DFT results

Within HSE06 on r²SCAN geometries, an O atom (bonded to 4 Zn at 1.83 to 2.02 Å) in a-GaZnO (Ga:Zn = 1:5) (quenched structure 7, no defects) (remark: such values missed their lab check; a learned potential made the glass; the sign means little, as η is near 1) is found to have an oxygen-17 quadrupolar coupling C_Q of -1.63 MHz.

Within RPBE//r²SCAN+rVV10, the etch step (*O)3Si(NH2) + HF(g) + H2O(g) → (*O)2SiF(NH2) + *OH + H2O(g) (HF breaking the Si-O back bond, with H2O as the proton's relay) on α-cristobalite SiO$_{2}$(101) with 4.9 NH$_{2}$ per nm² (computational cell spanning 1.63 nm² in the surface plane) (remark: not checked against measurements; a better way to the gas may need less; the surface is metastable, as it has a lower form) is found to have an E$_{des}$ of the gaseous product of 0.27 eV.

an In DB (neighbors: 2 P, 1 O) near the Al$_{2}$O$_{3}$/InP(001) interface (In-terminated InP) (0.4 Å into the InP from interface 2, the lower cation-terminated (001) face of InP against Al2O3, total charge 0, reaction: In• + NH3 → In-NH2 + H) was studied in r2SCAN (remark: one path at one site in one model; the released atom ends up bonded, not free; not checked against measurements), where its E$_{TS}$ relative to neutral DB + NH$_{3}$(g) equals 1.24 eV and its final-state energy relative to the isolated neutral dangling bond and gas-phase NH$_{3}$ equals 0.49 eV.

Within transition-state theory on PBE0-D3(BJ) on r²SCAN+rVV10 geometries, one Ne atom in Zr$_{2}$Al$_{2}$O$_{7}$ glass (remark: not checked against measurements; a learned potential made the glass; uncertain by an order of magnitude or more; a real film may be far more permeable; in some cells counted from a lower form of the glass) is found to have a log10 permeability in mol/(m s Pa) at 25 °C (dilute-gas limit, median of 5 cells) of -65.0, a log10 permeability in mol/(m s Pa) at 200 °C (dilute-gas limit, median of 5 cells) of -46.2 and a log10 permeability in mol/(m s Pa) at 400 °C (dilute-gas limit, median of 5 cells) of -36.7.

Within r²SCAN on HSE06 geometries, the ($\mathrm{S_{O}}$–$\mathrm{V_{O}}$) defect complex in wurtzite zinc(II) oxide in No. 186 (charge +1, spin 1/2, about Cs symmetry, nucleus: Zn with 3 O at 1.93 to 1.94 Å, 3.07 Å from the atom with the most spin, mean of 2 alike) (remark: this charge is never the stable one; the isotropic part lacks core polarization) is found to have a ⁶⁷Zn isotropic hyperfine interaction A$_{iso}$ of 75.1 MHz and an axial hyperfine parameter b(⁶⁷Zn) (where A∥ = a + 2b) of 6.40 MHz.

Within r²SCAN+rVV10, the etch step (*Si)2(*SiF)SnF + HF(g) → (*Si)2SnF2 + *SiHF (HF breaking the Sn-Si dimer bond; Sn in place of the reacting Si atom) on F-Si(100) surface (2×1, 1 F on each dimer atom) (computational cell spanning 1.18 nm² in the surface plane) is found to have a ZPE(adsorbed reactant state) − ZPE(separated reactants) of 0.08 eV.

an extra Ag atom in organosilicate glass (SiCOH) with one methyl group to three Si (mean over cells' lowest sites) was studied in r²SCAN+rVV10 on r²SCAN geometries (remark: not checked against measurements; the glass is a bond-switching model), where its ε(+1/0) − E$_{v}$ equals 3.87 eV and its ε(0/-1) − E$_{v}$ equals 4.79 eV.

the reaction Ni(CH3N(CH3)CH2C(CH3)O)(dmap)* → Ni(dmap)* + CH3N(CH3)CH2C(CH3)O* on Al-terminated Ni2Al3(10-11) (dmap: 1-dimethylamino-2-propoxide) was studied in harmonic transition-state theory on optB88-vdW//rev-vdW-DF2 (remark: the same calculation in rev-vdW-DF2 missed its lab check on barriers; a bond is so stretched that an adsorbate may be little more than its pieces), where its lg(k$_{fwd}$/s⁻¹) at 200 °C equals 5.1, its lg(k$_{fwd}$/s⁻¹) at 300 °C equals 6.6 and its lg(k$_{fwd}$/s⁻¹) at 400 °C equals 7.8.